Simulation summary

compound & symmetry & case & method & remark & result \\
\hline
Hf2SiGe & Pmmm & - & PET-OMat-S (machine-learned potential) & - & V/N 18.4 A^3/atom \\
W$_2$MoSi$_6$ & #21 & - & PET-OMAD-S (machine-learned potential) & - & softest optical mode frequency at q = 0 (negative if unstable) 145.3 cm^-1 \\
AuCuAl2 & P21/m & (001) surface, 18.9 Å film & PET-MAD-S 1.6 (machine-learned potential) & - & E$_{surf}$ 1.45 J/m2 \\
YScAlN$_3$(11-20) surface & #156 & 8.0 Å slab & PBE & - & calculated E$_g$ 0.70 eV \\
zinc metastannate(100) surface & #12 & 6.3 Å slab & PBE & - & ionization potential (IP) 6.21 eV \\
hexagonal Gd2O3 & P-3m1 & (0001) surface, 6.0 Å film & PBE & - & E$_{surf}$ 0.71 J/m2 \\
ordered In$_{0.4}$Ga$_{0.6}$As & #8 & germanium dopant on an indium site (site 1 of 2), 25% Ge substitution & r2SCAN & - & unit-cell edge length a 13.65 Å; b-axis length 4.125 Å; cell parameter along the c axis 10.13 Å; mean dopant–neighbour distance over the 4 closest atoms 2.522 Å; per-atom volume change ΔV/V$_0$ -0.557 % \\
Ag$_2$CuSn(100) surface & #31 & 9.2 Å slab & PBE & doubtful: it includes the strain energy of another functional's geometry & E$_{surf}$ 0.51 J/m2 \\
ordered AlP$_{0.6}$As$_{0.4}$(100) surface & #44 & 3.9 Å slab & PBE & - & E$_{vac}$ − E$_{CBM}$ 3.73 eV \\
KCuMnS$_2$ & #119 & - & MACE-MPA-0 (machine-learned potential) & - & ΔH$_f$ -0.73 eV atom⁻¹ \\
ordered Zr$_{0.5}$Ti$_{0.5}$S$_2$(010) surface & #11 & 3.7 Å slab & PBEsol & - & calculated E$_g$ 1.36 eV \\
Pb2SeTe & P-1 & (001) surface, 7.3 Å film & HSE06@PBE & - & ionization potential (IP) 4.41 eV \\
PtTe & #166 & - & PW91 & - & density of states within about 0.2 eV of the Fermi energy 0.469 states/eV per atom; mean magnitude of the group velocity on the Fermi surface 8.029 10⁵ m/s \\
Mg$_3$Zn$_3$Te$_5$Se & #157 & - & PBEsol & - & ΔH$_f$ -0.62 eV atom⁻¹ \\
ordered Mg$_{0.5}$Zn$_{0.5}$Se(11-20) surface & #156 & 4.1 Å slab & LDA & - & calculated E$_g$ 2.99 eV \\
InAlNSb & #160 & neutral antimony vacancy defect, 28-atom host supercell & revTPSS & - & density of states within about 0.4 eV of the Fermi energy 0.202 states/eV per atom \\